Formula, Space group, Case, Method, Remark, Magnetic moment per atom [μB per atom]
barium manganese antimonide (BaMnSb2), I4/mmm, external pressure of 1.5 GPa, PBE0, -, 0.0
FeCoB, Fmmm, +1.6% biaxial strain in the (100) plane, PBE, -, 1.0
yttrium manganese niobium germanide (YMn3Nb3Ge6), P6mm, (0001) plane strained biaxially by -0.8%, PBEsol, -, 0.4
SrCu2B2O6, I4/mcm, (100) plane strained biaxially by +2%, PBE, not the ground state; doubtful, 0.2
MnFeNi2, P4/mmm, -1% biaxial strain in the (001) plane, PBEsol, -, 0.0
bismuth vanadium selenide (BiVSe4), Cm, external pressure of 2 GPa, LDA, -, 0.0
cobalt indium nitride (Co3InN), Pm-3m, -1% uniaxial strain parallel to [111], PBE, -, 0.6
VOBr, -, "2D form, ε_biax = +4% in plane", HSE06, -, 0.7
NiAs-type CrSb, P6_3/mmc, +2% uniaxial strain parallel to [11-20], r2SCAN, -, 1.5
niobium chromium nitride (Nb2CrN3), P-6m2, -, PBE, -, 0.2
EuMnCoAs2, I-4m2, -, PBEsol, -, 1.4
intermetallic MnRuPtNi5, Immm, -, LDA (VWN), -, 0.8
Ge2MoCrTe6, -, 2D form, PW91, -, 0.6
V3NbS4Se4, P-6m2, -, PBE+D3(BJ), -, 0.2
NaAg2VF6, P21/c, -, PBE+U, -, 0.2
VFe2Si, Fm-3m, -, WC, -, 0.2
intermetallic RhCo3, R-3m, -, vdW-DF-cx, -, 1.3
thorium iron hydride (ThFe2H2), P6/mmm, -, r2SCAN, -, 0.9
spinel NiIn2S4, -, -1.5% uniaxial strain parallel to [111], PBEsol, -, 0.2
FeSb, Cmcm, -, PBEsol, -, 0.0
intermetallic FePb2, Pnnm, lattice fixed to that of FeSb2, PBEsol, -, 0.0
V2O2Te, I4_1md, -, PBEsol, -, 0.6
tantalum hafnium titanium oxide (Ta2HfTiO8), Immm, -, PBE, -, 0.1
Ba3Fe2O5S, P4/mmm, -, r2SCAN+rVV10, -, 0.8